{"formula": "baddeleyite (ZrO2)", "case": "substitutional germanium on the zirconium site neighboring substitutional titanium on the zirconium site, in its lowest form at each charge", "xc": "DD-r2SCAN", "remark": "the pair may not be bound; not checked against measurements", "charge-state -3 relaxation volume, Fermi level pinned to the valence band edge [Å³]": 12.7, "Ω_rel for q = -3 with E_F at the conduction-band minimum [Å³]": 11.7}
{"formula": "(Y, W)-codoped t-HfO2 (P42/nmc) with dopants on 12.5% and 6.25% of cation sites, respectively", "case": "stress-free, one quasi-random Hf26Y4W2O64 cell", "xc": "HSE06 hybrid DFT", "remark": "the same calculation in r2SCAN+rVV10 missed its lab check; the tetragonal cell is distorted, and is tetragonal only on average", "tr(ε^S)/3 (static, relative)": 29.0, "lowest principal static dielectric constant at constant strain": 22.7, "intermediate principal static κ at fixed strain": 31.9, "highest principal static relative permittivity at constant strain": 32.5}
{"formula": "combined attack of HF and H3O⁺ on B(OH)2–OSi(OH)3 with B–O bond rupture in water (molecular model of borosilicate glass)", "case": "3 further explicit waters, etchant at 1 mol/L, its parts already together, a second alternative to the lowest path found, associative path", "xc": "DLPNO-CCSD(T)/CBS//B3LYP-D4 plus ωB97M-V/SMD solvation", "remark": "this method missed its lab check", "effective activation Gibbs energy at 25 °C (maximum rise above the lowest preceding minimum, reactants included) [kJ mol⁻¹]": 54.0}
{"formula": "second intermediate in the aqueous cleavage of the Ge-Ge bond of Ge(GeH3)2F-GeH3 (a cluster model of germanium) by OH⁻", "case": "3 further explicit waters, etchant at 1 mol/L, associative path; at this point: with the bond broken and a new group on the center", "xc": "ωB97M-V/SMD//B3LYP-D4", "intrinsic atomic orbital partial charge on the central germanium atom [e]": 0.95, "IAO-derived partial atomic charge on the Ge being displaced [e]": -0.42, "bond order (Wiberg) of the new Ge–O linkage": 0.78}